Calculated properties

The (11-20) surface of CoCu2 (P-6m2) (4.9 Å film) was studied in PBEsol, where its surface energy equals 2.20 J/m².

The (110) surface of AuCu3 (Pmmm) (4.3 Å film) was studied in HSE06 (remark: doubtful: it includes the strain energy of another functional's geometry), where its surface energy equals 1.11 J/m².

Within r2SCAN+SOC, the (11-20) surface of LiBaInCl6 (P312) (9.9 Å film) (remark: doubtful: it includes the strain energy of another functional's geometry) is found to have a surface energy of 0.28 J/m².

Within r2SCAN+SOC, Al3ZnPt4(100) surface (No. 139) (film thickness 4.0 Å) (remark: doubtful: it includes the strain energy of another functional's geometry) is found to have a surface energy of 1.69 J/m².

Within EAM (force field), Ni2PtCo3(001) surface (No. 141) (film thickness 21.0 Å) is found to have a surface energy of 2.04 J/m².

Zn2CdMgO4(100) surface (No. 119) (film thickness 8.8 Å) was studied in MACE-MPA-0 (machine-learned potential), where its surface energy equals 0.48 J/m².

Cu5CsSe3(100) surface (No. 51) (film thickness 14.9 Å) was studied in r²SCAN, where its surface energy equals 0.46 J/m².

Ru3Nb5(110) surface (No. 123) (film thickness 4.5 Å) was studied in r2SCAN+SOC (remark: doubtful: it includes the strain energy of another functional's geometry), where its surface energy equals 2.27 J/m².